With rev-vdW-DF2, we obtain for the reaction Ti(CH3CH(CH3)O)3(CH3C(CH3)O)* → Ti(CH3CH(CH3)O)3* + CH3C(CH3)O* on Si-terminated C54-TiSi2(111) a r(Ti···O) of the scissile bond in the transition structure of 2.81 Å, an imaginary frequency of the transition state (magnitude, rigid slab) of 47 cm⁻¹, a net atomic Bader charges summed over the adsorbate in the transition state of -1.03 e and a zero-point energy correction to the forward activation energy of -0.02 eV. With optB88-vdW//rev-vdW-DF2, we obtain for the dissociation of adsorbed C₂H₅ into adsorbed C₂H₄ and H on the N/Ti-terminated TiN(100) surface (remark: the same calculation in rev-vdW-DF2 missed its lab check) an ETS − EIS, with the adsorbed reactant as initial state of 1.21 eV. Calculations on the Ge(OH)₃-H + HO₂⁻ reaction (Ge–H oxidation in water) (microsolvated by 3 additional H2O, c(etchant) = 1 mol/L, oxidation in multiple steps) with DLPNO-CCSD(T)/CBS//B3LYP-D4 plus ωB97M-V/SMD solvation (remark: this method missed its lab check) yield a G(reactant complex) − G(separated reactants) at 25 °C of -2.8 kJ mol⁻¹, a Gibbs free energy of the first transition state (Ge-O bond formation) relative to the separated reactants at 25 °C of 22.9 kJ mol⁻¹, a free energy ΔG of the reaction intermediate referenced to infinitely separated reactants (adduct, 25 °C) of 8.1 kJ mol⁻¹, a relative free energy ΔG of transition state 2 (H–O formation with rupture of Ge–H and O–O) at 25 °C with the separated reactants taken as zero of 88.6 kJ mol⁻¹ and a product-complex free energy at 25 °C, referenced to the free reactants of -385.8 kJ mol⁻¹. Calculations on YRh5 (P6/mmm) (r2SCAN structure) with GGA-PBEsol yield an average Fermi velocity of 4.08 ×10⁵ m/s. Calculations on a C atom (in C9H24HfN3; bonded to 3 H and N; C-N 1.46 Å; one of 2 alike) of the adsorbed product of the step O-H* + Hf(NEtMe)4 → O-Hf(NEtMe)3* + HNEtMe on hydroxylated bixbyite In2O3(111), with 3.4 bridging OH per nm² (coverage 0.56 per nm²) with r2SCAN ΔSCF on r2SCAN+rVV10 geometries (remark: its lab check passed, but had no case like this; the product may have lower forms) yield a C 1s core-electron binding energy (CEBE) from the adsorbate-free substrate's vacuum level on a scale anchored to one measured line of 289.75 eV. Calculations on Ag at the Σ5 (310)[001] symmetric tilt grain boundary in fcc Rh (substitutional solute on the Rh site, 4.38 atoms nm⁻²) with PBEsol + Landauer transport (remark: the same calculation in r2SCAN missed its lab check on pure metals' clean boundaries; the solute changed the boundary's structure; may not be converged) yield a solute-induced increase in specific grain boundary resistance of 0.064 fΩ m², a resistance–area product (RA) of 0.607 fΩ m², a mean electron reflectance of 58.8 % and a Landauer–Büttiker conductance per unit area of 0.9682 ×10¹⁵ S/m². With PBEsol (partly with r2SCAN force constants) + T-matrix and Boltzmann transport, we obtain for a Zr_Ga center in gallium arsenide (defect charge +1, concentration 1e20 cm⁻³, carrier-phonon scattering not included) (remark: the same calculation in r2SCAN missed its lab check on dopants that give free carriers; from a small supercell, whose images affect the defect strongly) an average phonon-defect scattering rate at 0.5 THz due to the mass difference only of 0.0013 ns⁻¹, an average phonon-defect scattering rate at 1 THz due to the mass difference only of 0.030 ns⁻¹, an average phonon-defect scattering rate at 1.5 THz due to the mass difference only of 0.36 ns⁻¹, an average phonon-defect scattering rate at 2 THz due to the mass difference only of 3.1 ns⁻¹, an average phonon-defect scattering rate at 3 THz due to the mass difference only of 3.0 ns⁻¹ and an average phonon-defect scattering rate at 4 THz due to the mass difference only of 0.69 ns⁻¹. Calculations on a nearest-neighbor V_S–O_S pair in molybdenite (molybdenum disulfide) (P6₃/mmc) (2H polytype, at the measured lattice, charge 0, atom: S with 3 Mo at 2.40 to 2.43 Å, 3.1 Å from the defect) with r²SCAN yield a net Bader charge on S in the ground state of -0.61 e and a change in S Bader charge relative to the perfect crystal of 0.02 e. With GGA-PBEsol, we obtain for wurtzite AlN with La on 25% of the cation sites, with the dopants filling whole columns along c (stress-free, Al36La12N48 cell, single domain) (remark: not checked against measurements) a piezoelectric tensor component e33 of 0.93 C/m2, a piezoelectric tensor component e31 of -0.44 C/m2, a piezoelectric tensor component e15 of -0.55 C/m2 and a thin-film piezoelectric stress constant e31,f (clamped) of -0.69 C/m2. Calculations on a nearest-neighbor V_C–B_Si pair in 4H-silicon carbide (P6₃mc) (4H phase, S = 1/2 center at the C h site and Si k site, net charge 0 e, local symmetry close to Cs) with r2SCAN on HSE06 geometries yield a net unpaired spin on all boron atoms combined of 0.00 electrons, a net unpaired spin on all carbon atoms combined of 0.26 electrons and a net unpaired spin on all silicon atoms combined of 0.74 electrons. Calculations on the gas-phase dissociative electron attachment e⁻ + GaMe(OMe)2 → Ga(OMe)2 + CH3⁻ with CCSD(T)//ωB97X-D3(BJ) (remark: not checked against measurements) yield a thermochemical threshold at 0 K of 3.26 eV. With B2GP-PLYP-D3(BJ)//ωB97X-D3(BJ), we obtain for dissociative electron attachment to gas-phase AsH(CF₃) yielding H⁻ and As(CF₃) (remark: not checked against measurements) a thermochemical threshold at 0 K of 2.35 eV. With r2SCAN+rVV10//rev-vdW-DF2, we obtain for 1,3-CHD* → cyclo[CH₂CHCHCHCHCH]* + H* on the W(110) surface (chd: 1,3-cyclohexadiene) (remark: not checked against measurements) a reaction energy with each species adsorbed separately of -0.75 eV. Calculations on the reaction Mo(CO)3(cht·H)* + H2 → Mo(CO)2(cht·H)(H2)* + CO on amorphous SiO2 with 4.1 OH per nm², carrying the product of O-H* + Mo(cht)(CO)3 → O-Mo(CO)3(cht·H)* (10 Pa gas pressure, 1.45 nm² cell) with transition-state theory on r2SCAN+rVV10 (remark: not checked against measurements; from a constrained structure, not a true saddle; one patch of a glass that a learned potential made; the slab has a lower form; with estimated vibrations) yield a log10 of the site-normalised net rate (s⁻¹) at 150 °C, parallel reactions not considered of -12.2, a log10 of the site-normalised net rate (s⁻¹) at 250 °C, parallel reactions not considered of -9.4, a log10 of the site-normalised net rate (s⁻¹) at 350 °C, parallel reactions not considered of -7.6 and a log10 of the site-normalised net rate (s⁻¹) at 450 °C, parallel reactions not considered of -6.2. With detailed balance with unit sticking on r2SCAN+rVV10//rev-vdW-DF2, we obtain for CH₃CH₂CH₂CH₃ adsorbed on the Al-terminated Al₃Ti(110) surface (remark: the same calculation in rev-vdW-DF2 missed its lab check on binding energies) a log10 of the thermal desorption rate constant k_des in s⁻¹ at 200 °C of 12.4, a log10 of the thermal desorption rate constant k_des in s⁻¹ at 300 °C of 12.8 and a log10 of the thermal desorption rate constant k_des in s⁻¹ at 400 °C of 13.1. Calculations on gaseous Si(OMe)3(OAc) (name: (acetato)trimethoxysilane) with r2SCAN-D4//ωB97X-D3(BJ) (remark: not checked against measurements) yield a vertical IP of 9.29 eV and an adiabatic IP of 8.88 eV. Calculations on an O atom (bonded to C) of intact adsorbed CO2 on Ru(0001), with a quarter layer of O in hcp hollows (2×2) (coverage 0.99 per nm²) with r2SCAN+rVV10 yield a d(O–C) of 1.15 Å and a height above the topmost non-hydrogen atom of the adsorbate-free surface of 2.5 Å. Calculations on dissociative electron capture by SeF to give Se + F⁻ in the gas phase with B2GP-PLYP-D3(BJ)//ωB97X-D3(BJ) (remark: not checked against measurements) yield a thermochemical threshold at 0 K of -0.01 eV. With r2SCAN-D4/SMD//B3LYP-D4, we obtain for Ge–Si oxidation by ClO⁻(aq) in SiGe modeled as the Ge(SiH₃)(OH)₂-SiH₃ cluster (microsolvated by 3 additional H2O, c(etchant) = 1 mol/L, oxidation in multiple steps) (remark: this method missed its lab check; ωB97M-V's barriers for Ge and SiGe are far above those from measured etch rates) a Gibbs energy of activation at 25 °C taken as the largest increase from the reactants or any preceding minimum of 32.9 kJ mol⁻¹ and a log₁₀(k_TST/s⁻¹) per bond (25 °C, [etchant] = 1 M) of 7.0. With r2SCAN+rVV10, we obtain for NaCl-type GaN with Sc substituting 12.5% of the cations (fully relaxed, single Ga₄₂Sc₆N₄₈ SQS) an ECN(Ga) of 6.0, a mean Ga bond length of 2.114 Å, an ECN(Sc) of 6.0, a mean Sc bond length of 2.187 Å, an ECN(N) of 5.9 and a mean N bond length of 2.122 Å. With r2SCAN on HSE06 geometries, we obtain for a nearest-neighbor O_N–Mg_Si pair in beta-silicon nitride (charge +1, spin 1, on the N site with 3 Si at a mean 1.74 Å, about C1 symmetry, nucleus: Si with 4 N at 1.72 to 1.74 Å, 4.11 Å from the atom with the most spin, mean of 2 alike) (remark: the isotropic part lacks core polarization) an isotropic part of the ²⁹Si hyperfine tensor of 12.2 MHz and an axial spin-dipolar term b of the ²⁹Si A-tensor (A∥ = a_iso + 2b) of 0.13 MHz. Calculations on the gas-phase dissociative electron attachment e⁻ + SbCl2(NCO) → SbCl(NCO)⁻ + Cl with ωB97M-V//ωB97X-D3(BJ) (remark: not checked against measurements) yield a thermochemical threshold at 0 K of 1.40 eV. With rev-vdW-DF2, we obtain for a bilayer of GaSe-type In2SSe (Se-In-In-S from the bottom) on InSe midway between AbbA BccB and AbbA CaaC stacking (bottom-up stacking notation, uppercase anions, strained into a commensurate 1×1 cell) (remark: not checked against measurements; sensitive to the choice of valence shells) a total energy relative to the AbbA BccB-stacked bilayer of 18.43 meV per unit cell and an interlayer spacing d (between the facing atomic planes) of 3.162 Å. With CCSD(T)//ωB97X-D3(BJ), we obtain for the gas-phase electron-impact dissociative ionization e + SnF₂Cl → SnFCl⁺ + F + 2e (remark: not checked against measurements) a thermochemical threshold at 0 K of 13.23 eV. With r²SCAN, we obtain for Si on Sc's site paired with one Sc vacancy in ScSi (Cmcm) (remark: not checked against measurements; its lowest form is 2 × Sc vacancy plus Si interstitial) an association energy (2 × Sc vacancy and Si interstitial, positive if bound) of 2.76 eV. With r2SCAN+rVV10//rev-vdW-DF2, we obtain for the reaction CH3CCHC(CH3)O* → CH3CCHCCH3* + O* on Al/Ir-terminated IrAl(110) (remark: the same calculation in rev-vdW-DF2 missed its lab check) an ETS − EIS, with the adsorbed reactant as initial state of 0.54 eV. Calculations on a Scᵢ center in silicon (lowest-energy structure taken separately for each charge) with r²SCAN yield a relaxation volume of the defect with charge +2, electron chemical potential at the VBM of 16.2 Å3, a relaxation volume for q = +2, EF at the CBM of 10.6 Å3, a linear strain dependence of the formation energy under in-plane biaxial tension on (001), defect charge +2, Fermi level pinned at the valence band edge of -124 meV/%, a dE_f/dε for uniaxial stress ∥ [110] (ε > 0 in tension, q = +2, EF = E_VBM, min. over orientations) of -60 meV/% and a max. dE_f/dε over orientations (uniaxial stress ∥ [110], tensile ε > 0, q = +2, EF = E_VBM) of -57 meV/%. With RPBE//rev-vdW-DF2, we obtain for Sc(acac)3 adsorbed on Al/Sc-terminated Al3Sc(111) (acac: acetylacetonate) (remark: the same calculation in rev-vdW-DF2 missed its lab check) an adsorption energy E_ads (negative = bound) of 0.71 eV and a formation energy referenced to solid Sc and gas-phase CH₄, H₂O and H₂ of 13.76 eV. With optB88-vdW//rev-vdW-DF2, we obtain for the decomposition of adsorbed Al(N(CH₃)₂)2(Me-amd) to adsorbed Al(N(CH₃)₂)(Me-amd) and N(CH₃)₂ on the (110) surface of NiAl terminated by aluminum and nickel (Me-amd: N,N'-dimethylacetamidinate) (remark: the same calculation in rev-vdW-DF2 missed its lab check) an ETS − EIS, with the adsorbed reactant as initial state of 0.33 eV and a transition-state level on the energy profile, with the gas-phase reactant as zero of -2.11 eV. With r2SCAN+rVV10, we obtain for HNO3 adsorbed on hydroxylated α-Al2O3(0001), with 15.3 bridging OH per nm² (coverage 0.73 per nm², intact) a minimum H···O distance of the O–H···O hydrogen bonds donated by the adsorbate of 1.30 Å, a largest O-H bond length change, adsorbed minus free molecule of 0.159 Å and a largest N-O bond length change, adsorbed minus free molecule of -0.086 Å. With LAK on r2SCAN geometries, we obtain for an O atom (bonded to 1 In and 2 Ga; to 1 In, 2 Ga and 1 Zn without the defect; 3.84 Å from the defect) at interstitial H (charge -1; as a hydroxyl; nearest metals Ga at 2.4 Å, In at 2.6 Å, Ga at 2.7 Å, Ga at 2.9 Å and Zn at 3.1 Å) in amorphous InGaZnO₄ generated with a cooling rate of 3 K/ps (remark: such values missed their lab check; a learned potential made the glass; metals trap two of the electrons, and in HSE06 such forms are almost never as stable as charge +1; the sign means little, as η is near 1) a ¹⁷O C_Q of 4.63 MHz. With HSE, we obtain for Cl on O's site in amorphous Ga-Zn oxide (Ga:Zn = 1:5) (at an O site originally bonded to Zn at 1.96 Å, Zn at 2.00 Å, Zn at 2.02 Å, Zn at 2.03 Å, Fermi level at the conduction band minimum, against ½Cl2 and ½O2) (remark: a learned potential made the glass; not checked against measurements; one site in one model) a ΔEf (charge +1) of 1.36 eV.